First-principles data

* PdNiGe (space group P4/nmm): WC density of states within about 0.4 eV of the Fermi level 0.231 states/eV per atom
* Be2Hf (space group P6/mmm), titanium substituting for hafnium, 1-in-12 replacement: PET-MAD-S 1.6 (machine-learned potential) substitution energy 0.2 eV
* FeRuPd6Ni4 (space group C2/m): r2SCAN net magnetic moment 0.9 μB/atom
* MgAg2Sn (space group P4/mmm), indium substituting for tin, 1-in-8 replacement: MACE-MPA-0 (machine-learned potential) substitution energy 0.0 eV
* IrPtGe2 (space group P21/m): HSE06 (remark: doubtful: it includes the strain energy of another functional's geometry) formation energy -0.6 eV/atom
* Y2CBr2 (space group R-3m), sheet, 3 layers: HSEsol+SOC mean electron effective mass 0.36 m_e
* InGaAl4As6 (space group Pm): HSE06 calculated widest gap near the Fermi level 1.844 eV, calculated gap between filled and empty levels 1.844 eV
* TaCuZn2, (110)-oriented film, about 8 Å thick, with cobalt in place of the outermost copper: r2SCAN density of states within about 0.2 eV of the Fermi level 0.508 states/eV per atom, spin polarisation near the Fermi level -8.74 %, largest spin moment on one atom 1.786 μB